* Nb(CH3)3Cl2* dissociation to Nb(CH3)3Cl* + Cl* over Si-precovered, Si-terminated NbSi2(10-12) (13.7 adatoms/nm²), supercell area of 1.53 nm²: rev-vdW-DF2 (remark: the layer has a lower arrangement that the search missed; the barrier may be too high, as the path starts above the reactants' lowest state) stretched Nb-Cl bond length in the TS geometry (bond breaking) 3.13 Å, rigid-slab imaginary frequency at the first-order saddle point, given as a positive number 36 1/cm, q_ads(TS), net Bader charge -0.48 e, zero-point energy correction to the forward activation energy 0.04 eV